Computed values

alpha-quartz germanium dioxide (#152), substitutional Au impurity at the Ge site; DFT (r2SCAN); Bader charge of the Au atom in charge state +4 1.38 e; Bader charge of the Au atom in charge state +3 1.18 e; Bader charge of the Au atom in charge state 0 1.36 e; Bader charge of the Au atom in charge state -1 1.19 e; Bader charge of the Au atom in charge state -3 0.75 e